Computed values

| formula | symmetry | theory | result |
|---|---|---|---|
| Mg₂ScCr₃S₈ | R-3m | r²SCAN | maximum spin polarization of the current over all directions 0.0 %; max. AM spin splitting 0.00 eV; avg. altermagnetic splitting ΔE_avg 0.000 eV |
| orthorhombic dysprosium manganite | - | r²SCAN+U | maximum spin polarization of the current over all directions 0.0 %; max. AM spin splitting 0.00 eV; avg. altermagnetic splitting ΔE_avg 0.000 eV; stabilization energy of the best altermagnetic state over the best non-altermagnetic state -4.3 meV per magnetic atom |
| Fe2OCl2 | I4/mmm | r²SCAN+U | maximum spin polarization of the current over all directions 0.0 %; max. AM spin splitting 0.00 eV; avg. altermagnetic splitting ΔE_avg 0.000 eV; stabilization energy of the best altermagnetic state over the best non-altermagnetic state -0.4 meV per magnetic atom |
| Li2CoF6 | P42/mnm | r²SCAN | maximum spin polarization of the current over all directions 0.0 %; max. AM spin splitting 0.00 eV; avg. altermagnetic splitting ΔE_avg 0.000 eV; stabilization energy of the best altermagnetic state over the best non-altermagnetic state -1.4 meV per magnetic atom |
| trirutile manganese(II) antimonate | - | r²SCAN | maximum spin polarization of the current over all directions 0.0 %; max. AM spin splitting 0.00 eV; avg. altermagnetic splitting ΔE_avg 0.000 eV; stabilization energy of the best altermagnetic state over the best non-altermagnetic state -4.2 meV per magnetic atom |
| LuVO₃ perovskite | - | r²SCAN+U | maximum spin polarization of the current over all directions 0.0 %; max. AM spin splitting 0.00 eV; avg. altermagnetic splitting ΔE_avg 0.000 eV; stabilization energy of the best altermagnetic state over the best non-altermagnetic state -6.3 meV per magnetic atom |
| LiCr₂F₆ | Pc | r²SCAN+U | maximum spin polarization of the current over all directions 0.0 %; max. AM spin splitting 0.00 eV; avg. altermagnetic splitting ΔE_avg 0.000 eV; stabilization energy of the best altermagnetic state over the best non-altermagnetic state -6.5 meV per magnetic atom |
| MnTiF₇ | Imma | r²SCAN+U | maximum spin polarization of the current over all directions 0.0 %; max. AM spin splitting 0.00 eV; avg. altermagnetic splitting ΔE_avg 0.000 eV; stabilization energy of the best altermagnetic state over the best non-altermagnetic state -4.6 meV per magnetic atom |
| monoclinic titanium(II) oxide | - | r²SCAN+U | maximum spin polarization of the current over all directions 0.0 %; max. AM spin splitting 0.00 eV; avg. altermagnetic splitting ΔE_avg 0.000 eV |
| RbScI₃ | P6₃/mmc | r²SCAN+rVV10 | maximum spin polarization of the current over all directions 0.0 %; max. AM spin splitting 0.00 eV; avg. altermagnetic splitting ΔE_avg 0.000 eV; stabilization energy of the best altermagnetic state over the best non-altermagnetic state -1.3 meV per magnetic atom |
| Ca2RhO4 | Pbam | r²SCAN | maximum spin polarization of the current over all directions 0.0 %; max. AM spin splitting 0.00 eV; avg. altermagnetic splitting ΔE_avg 0.000 eV; stabilization energy of the best altermagnetic state over the best non-altermagnetic state -4.1 meV per magnetic atom |
| dipotassium hexabromoosmate (K₂OsBr₆) | P2₁/c | r²SCAN+rVV10 | maximum spin polarization of the current over all directions 0.0 %; max. AM spin splitting 0.00 eV; avg. altermagnetic splitting ΔE_avg 0.000 eV; stabilization energy of the best altermagnetic state over the best non-altermagnetic state -16.4 meV per magnetic atom |
| FeO | P21/c | r²SCAN+U | maximum spin polarization of the current over all directions 0.0 %; max. AM spin splitting 0.00 eV; avg. altermagnetic splitting ΔE_avg 0.000 eV; stabilization energy of the best altermagnetic state over the best non-altermagnetic state -18.5 meV per magnetic atom |
| FeGa₂ | I4/mmm | r²SCAN | maximum spin polarization of the current over all directions 0.0 %; max. AM spin splitting 0.00 eV; avg. altermagnetic splitting ΔE_avg 0.000 eV; stabilization energy of the best altermagnetic state over the best non-altermagnetic state -194.0 meV per magnetic atom |
| manganic fluoride (MnF₃) | C2/c | r²SCAN+U | maximum spin polarization of the current over all directions 0.0 %; max. AM spin splitting 0.00 eV; avg. altermagnetic splitting ΔE_avg 0.000 eV; stabilization energy of the best altermagnetic state over the best non-altermagnetic state -57.7 meV per magnetic atom |
| cesium trichlorovanadate(II) (CsVCl₃) | P6₃/mmc | r²SCAN+U+rVV10 | maximum spin polarization of the current over all directions 0.0 %; max. AM spin splitting 0.00 eV; avg. altermagnetic splitting ΔE_avg 0.000 eV; stabilization energy of the best altermagnetic state over the best non-altermagnetic state -0.3 meV per magnetic atom |
| MnInF₃ | Pm-3m | r²SCAN+U | maximum spin polarization of the current over all directions 0.0 %; max. AM spin splitting 0.00 eV; avg. altermagnetic splitting ΔE_avg 0.000 eV |
| KMnN₂ | Pnma | r²SCAN | maximum spin polarization of the current over all directions 0.0 %; max. AM spin splitting 0.00 eV; avg. altermagnetic splitting ΔE_avg 0.000 eV |
| 2H-barium manganese trioxide | P6₃/mmc | r²SCAN+U | maximum spin polarization of the current over all directions 0.0 %; max. AM spin splitting 0.00 eV; avg. altermagnetic splitting ΔE_avg 0.000 eV; stabilization energy of the best altermagnetic state over the best non-altermagnetic state -1.3 meV per magnetic atom |
| vanadium trifluoride (VF₃) | Cmcm | r²SCAN+U | maximum spin polarization of the current over all directions 0.0 %; max. AM spin splitting 0.00 eV; avg. altermagnetic splitting ΔE_avg 0.000 eV; stabilization energy of the best altermagnetic state over the best non-altermagnetic state -6.7 meV per magnetic atom |
| FeVSiO₅ | C2/c | r²SCAN+U | maximum spin polarization of the current over all directions 0.0 %; max. AM spin splitting 0.00 eV; avg. altermagnetic splitting ΔE_avg 0.000 eV; stabilization energy of the best altermagnetic state over the best non-altermagnetic state -0.1 meV per magnetic atom |
| RbAgCuF5 | C2/c | r²SCAN+rVV10 | maximum spin polarization of the current over all directions 98 %; max. AM spin splitting 0.32 eV; avg. altermagnetic splitting ΔE_avg 0.081 eV; stabilization energy of the best altermagnetic state over the best non-altermagnetic state 0.0 meV per magnetic atom |
| Sr₂CoO₂Br₂ | I4/mmm | r²SCAN+U+rVV10 | maximum spin polarization of the current over all directions 0.0 %; max. AM spin splitting 0.00 eV; avg. altermagnetic splitting ΔE_avg 0.000 eV |
| MnFeF₆ | C2 | r²SCAN+U | maximum spin polarization of the current over all directions 0.0 %; max. AM spin splitting 0.00 eV; avg. altermagnetic splitting ΔE_avg 0.000 eV; stabilization energy of the best altermagnetic state over the best non-altermagnetic state -13.2 meV per magnetic atom |
| MoClF₂ | Cc | r²SCAN+U | maximum spin polarization of the current over all directions 0.0 %; max. AM spin splitting 0.00 eV; avg. altermagnetic splitting ΔE_avg 0.000 eV; stabilization energy of the best altermagnetic state over the best non-altermagnetic state -4.4 meV per magnetic atom |
| BaNi2O2 | I41/amd | r²SCAN | maximum spin polarization of the current over all directions 0.0 %; max. AM spin splitting 0.00 eV; avg. altermagnetic splitting ΔE_avg 0.000 eV; stabilization energy of the best altermagnetic state over the best non-altermagnetic state -103.8 meV per magnetic atom |
| Na3VCl6 | P21/c | r²SCAN | maximum spin polarization of the current over all directions 0.0 %; max. AM spin splitting 0.00 eV; avg. altermagnetic splitting ΔE_avg 0.000 eV; stabilization energy of the best altermagnetic state over the best non-altermagnetic state -37.9 meV per magnetic atom |
| molybdenum(III) fluoride (MoF₃) | Fd-3m | r²SCAN+U | maximum spin polarization of the current over all directions 0.0 %; max. AM spin splitting 0.00 eV; avg. altermagnetic splitting ΔE_avg 0.000 eV; stabilization energy of the best altermagnetic state over the best non-altermagnetic state 0.0 meV per magnetic atom |
| wurtzite-stannite Cu₂MnGeS₄ | - | r²SCAN+rVV10 | maximum spin polarization of the current over all directions 0.0 %; max. AM spin splitting 0.00 eV; avg. altermagnetic splitting ΔE_avg 0.000 eV; stabilization energy of the best altermagnetic state over the best non-altermagnetic state -0.9 meV per magnetic atom |
| BaRu₂O₆ | Fm-3m | r²SCAN+rVV10 | maximum spin polarization of the current over all directions 0.0 %; max. AM spin splitting 0.00 eV; avg. altermagnetic splitting ΔE_avg 0.000 eV |
| Li3MnO4 | Pmn21 | r²SCAN | maximum spin polarization of the current over all directions 0.0 %; max. AM spin splitting 0.00 eV; avg. altermagnetic splitting ΔE_avg 0.000 eV; stabilization energy of the best altermagnetic state over the best non-altermagnetic state -1.2 meV per magnetic atom |
| Sc₂WO₅ | C2/c | r²SCAN+U | maximum spin polarization of the current over all directions 0.0 %; max. AM spin splitting 0.00 eV; avg. altermagnetic splitting ΔE_avg 0.000 eV; stabilization energy of the best altermagnetic state over the best non-altermagnetic state -9.7 meV per magnetic atom |